rhombohedral Sc2InAl2N5 [R-3m] (under 12 GPa pressure) was studied in hybrid DFT (HSE06), where its calculated direct band gap equals 2.842 eV. tetragonal cadmium orthosilicate (Cd2SiO4) [I-42d] (lattice parameters set to Zn2SiO4 values) was studied in DFT (r2SCAN), where its calculated energy band gap equals 2.3 eV. LaCoSi [P4/nmm] was studied in DFT (r2SCAN), where its DOS within ~0.2 eV of EF equals 0.530 states/eV per atom, its spin polarization P close to the Fermi level equals 11.75 % and its maximum spin magnetic moment on a single atom equals 0.627 Bohr magnetons. Within r²SCAN+D3(BJ), triclinic TlInH2S2 [P-1] is found to have a static dielectric constant κ of 8. Within DFT (PBEsol), tetragonal CaAg2Ge2 [I4/mmm] is found to have a phonon-limited basal-plane resistivity at 300 K of 13.53 μΩ·cm, a ρph(300 K) along c of 7.681 μΩ·cm, an electron-phonon coupling constant λ of 0.285 and a mean free path le of conduction electrons at 300 K of 14.29 nm. Within HISS, monoclinic La2Lu2S4TeSe [C2] (remark: doubtful: the cell is unstable against strain in DFT) is found to have a bulk modulus of 53 GPa. Within PBEsol+DMFT, orthorhombic TiTaAl2 [Cmmm] is found to have a maximum dynamically screened moment of a d shell in the paramagnetic state of 0.201 Bohr magnetons, a max. instantaneous d moment of 1.619 Bohr magnetons and a m*/m_band of 1.131. Within PBEsol+DMFT, monoclinic Ba2V3O9 [P21] (+1% equibiaxial strain in (001)) is found to have a maximum dynamically screened moment of a d shell in the paramagnetic state of 0.993 Bohr magnetons and a max. instantaneous d moment of 1.577 Bohr magnetons.